InGaAsP (P-4m2) (superlattice, 4/4 stacking) was studied in PBEsol, where its volume equals 24.3 Å³/atom.
MgSnSe2 (Pm) was studied in SevenNet-l3i5 (machine-learned potential), where its volume equals 29.8 Å³/atom.
Within MACE-MPA-0 (machine-learned potential), InAlGaN2Sb (Cm) (superlattice, 2/2 stacking) is found to have a volume of 17.5 Å³/atom.
Within PBEsol, BaSrZr2O6 (Fm-3m) is found to have a volume of 14.4 Å³/atom.